Computed values

PET-OMat-S (machine-learned potential) predicts that a (11-20) slab of Ga2ZnPd2Y [P-3m1, no. 164] (8.5 Å slab) has a surface energy of 1.12 J/m².
r2SCAN gives Bi2PtPd [P-3m1, no. 164] a volume of 22.9 Å³ per atom.
PBEsol predicts that vanadium-site Li in α-V2O5 (1-in-8 replacement) has a net spin moment of the cell of 2 μB and a largest spin moment on one atom of 0.680 μB.
PBEsol predicts that Sn-site Sb in a sheet of Sn2NbS6 (1-in-8 replacement) has a work function of 6.06 eV.
HISS predicts that a (11-20) slab of MnYCsBr6 [P312, no. 149] (7.0 Å slab) has a largest spin moment on one atom of 4.592 μB.
LDA gives Rh4Co3FeAs8 [Cm, no. 8] a density of states within about 0.4 eV of the Fermi level of 0.539 states/eV per atom.
HSE12s gives a (100) slab of tetragonal MoB (4.7 Å slab) a work function of 4.16 eV.
r2SCAN+rVV10 gives Ga5Ir6Fe [C2/m, no. 12] a density of states within about 0.4 eV of the Fermi level of 0.468 states/eV per atom, a spin polarisation near the Fermi level of -19.25 % and a largest spin moment on one atom of 3.398 μB.
PBEsol gives the (101) surface of Ni5CuAl4 [P4/mmm] (11.3 Å film) a density of states within about 0.2 eV of the Fermi level of 0.535 states/eV per atom.
PBEsol predicts that SrAu3Sn3 [Pmmn] has a density of states within about 0.4 eV of the Fermi level of 0.341 states/eV per atom.
EAM (force field) predicts that the (100) surface of WPt4Cu3 [I4/mmm] (7.8 Å film) has a surface energy of 2.36 J/m².
r2SCAN+D3(BJ)-ATM gives neutral interstitial N in In3RhMg2 [Pmma, no. 51] (simulation box of 24 atoms) a density of states within about 0.4 eV of the Fermi level of 0.299 states/eV per atom.